First-principles data

formula  space group  case  theory  result
Ga₃PAsSb  Imm2, no. 44  uniaxial strain ε = +2.4% along [001]  DFT-PBEsol  longest distance from Sb to its first shell of neighbours 2.600 Å; mean transverse strain -0.708 %
GaIn₂Sb₃  Imm2, no. 44  uniaxial strain ε = +0.8% along [010]  DFT-PBEsol  longest distance from Sb to its first shell of neighbours 2.818 Å; mean transverse strain -0.215 %
ordered AlAs₀.₇₅Sb₀.₂₅  Pmm2, no. 25  biaxially strained by -0.8% in the (100) plane  DFT-PBE  longest distance from Sb to its first shell of neighbours 2.648 Å; strain normal to the (100) plane 0.482 %
BiSb₃Te₆  Cm, no. 8  biaxially strained by -1% in the (001) plane  PBE+D3(BJ)  longest distance from Sb to its first shell of neighbours 3.274 Å; strain normal to the (001) plane 1.391 %
Al₃As₂Sb  Cm, no. 8  biaxially strained by +1% in the (001) plane  DFT-r2SCAN  longest distance from Sb to its first shell of neighbours 2.665 Å; strain normal to the (001) plane -0.775 %
Ga₄PAs₂Sb  Amm2, no. 38  uniaxial strain ε = +2% along [010]  DFT-PBE  longest distance from Sb to its first shell of neighbours 2.642 Å; mean transverse strain -0.446 %
orthorhombic zinc monoantimonide  -  -  DFT-PBEsol  longest distance from Sb to its first shell of neighbours 2.852 Å
NiSbTe₄  P2/m, no. 10  biaxially strained by -1.6% in the (010) plane  PBE+D3(BJ)  longest distance from Sb to its first shell of neighbours 3.004 Å; strain normal to the (010) plane 1.294 %